DFT results

* (101) surface of α-cristobalite SiO2 with 4.9 Q³ silanols per nm², reaction O-SiCl3* + H2O2 → O-SiCl2(OOH)* + HCl (co-reactant's ligand exchange; following O-H* + SiCl4 → O-SiCl3* + HCl; the grafted Si is bonded to one O of the surface), 1.63 nm² cell: r2SCAN+rVV10 (remark: charges from the smooth valence density) q_Bader(reacting Si) at the TS 3.02 e, q_Bader(reacting Cl) at the TS -0.69 e